Computed values

With ωB97M-V/SMD//B3LYP-D4 with no outer waters, we obtain for aqueous [TiF4(OH)(H2O)]²⁻ (octahedral, doublet) a net atomic charge of titanium from intrinsic atomic orbitals of 1.40 e, a mean IAO partial charge on the F ligands of -0.71 e, a sum of IAO atomic charges over the OH ligand of -0.64 e, a q_IAO(H2O ligand) of 0.09 e, a highest IAO charge on any H atom of 0.421 e and a Ti spin population of 0.95.

With ωB97M-V/SMD//B3LYP-D4 with no outer waters, we obtain for [TiF3(OH)2]2- in aqueous media (TBPY-5, S = 1/2) a net atomic charge of titanium from intrinsic atomic orbitals of 1.40 e, a mean IAO partial charge on the F ligands of -0.71 e, a mean IAO fragment charge per hydroxido ligand of -0.63 e, a highest IAO charge on any H atom of 0.364 e and a Ti spin population of 0.95.